Simulation summary

Compound & Space group & System & Method & Remark & Result & experimental value \\
\hline
aluminum oxide (Al$_{2}$O$_{3}$) & Pnma & - & DFT-r2SCAN & doubtful: the cells may differ in a second way, such as a distortion that only some of them made, so their differences needn't come from the stated change & average electronic part of the relative permittivity 2.786 & Al2O3 (phase not stated): electronic permittivity 3.1 (from n squared) \\
ordered Sn$_{0.5}$Ge$_{0.2}$Si$_{0.3}$ & R3m & - & GFN1-xTB (tight binding) & - & V/N 27.6 A^3/atom & - \\
In$_{2}$Al$_{3}$As$_{3}$P$_{2}$ & R3m & at 3 GPa & DFT-r2SCAN & - & calculated band gap 1.75 eV & - \\
V2In & I4/mmm & - & DFT-HSE06 & - & ΔH$_{f}$ -0.04 eV per atom & - \\